crystal	space group	case	method	remark	result
Se2S	C2	+2.4% biaxial strain in the (010) plane	r2SCAN+D3(BJ)	doubtful: two programs disagree under rev-vdW-DF2	unit cell dimension a 7.506 Å; b-axis lattice constant 4.337 Å
MnCo₄Ga₃	R-3m, No. 166	-	GGA-PBEsol	-	density of states within about 0.2 eV of the Fermi energy 0.530 states/eV per atom; spin polarization around the Fermi energy 51.75 %; Hill-averaged shear modulus GH 78.95 GPa; E_Hill 209.7 GPa; single-crystal elastic constant C11 353.0 GPa; single-crystal elastic constant C12 146.4 GPa
CaN₂Cl₂	C2/m, No. 12	+0.8% biaxial strain parallel to (001)	HSE06+D3	-	distance from N to its farthest first-shell neighbor 1.102 Å; relative change in the (001) interplanar spacing -0.430 %
Sr₂Se₃	I4₁md, No. 109	at a pressure of 1 GPa	HSE06	-	theoretical band gap 1.25 eV
MgZn5O6	P-3m1	at 12 GPa	r2SCAN+D3(BJ)-ATM	-	wavenumber of the lowest-lying optical phonon at the Brillouin zone centre (negative if imaginary) 79.47 cm^-1; mean electronic dielectric constant ε∞ 4.259; static refractive index n(0) averaged over directions 2.064; signed birefringence (nε − nω) -0.018
SrPdGe₃	I4mm, No. 107	-	r2SCAN+rVV10	-	E_f -0.58 eV atom⁻¹
ZnIn₂TiO₆	R3, No. 146	uniaxial ε_[0001] = -4.5%, ε⊥ = 0	r2SCANh	-	theoretical direct band gap 4.089 eV
Zr₄RuCu	Cmmm, No. 65	-1% biaxial strain parallel to (100)	HISS	-	theoretical band gap 0.00 eV
CaY₂Zn₂Au	I4mm, No. 107	-	GGA-PBEsol	-	density of states within about 0.4 eV of the Fermi energy 0.704 states/eV per atom; Hill-averaged shear modulus GH 31.02 GPa; E_Hill 79.58 GPa; single-crystal elastic constant C11 108.7 GPa; single-crystal elastic constant C12 29.83 GPa; single-crystal elastic constant C13 45.37 GPa
TaMoAs2	Imm2	-2% biaxial strain in the (100) plane	GGA-PBEsol	-	density of states within about 0.2 eV of the Fermi energy 0.363 states/eV per atom; Fermi-surface average of vF 4.753 10⁵ m/s; Drude plasma energy ħω_p averaged over directions 3.800 eV; orientation-averaged ρλ product 17.63 10⁻¹⁶ Ω m²; strain-induced change in total energy 12.42 meV per atom; average in-plane stress (tensile positive) -6.028 GPa
BaCd₂AgSi	I4mm, No. 107	-	r²SCAN	-	ρλ along the c-axis 16.40 10⁻¹⁶ Ω m²
MgHg₂Se₃	Cmc2₁, No. 36	-	GLLB-SC	-	theoretical direct band gap 1.065 eV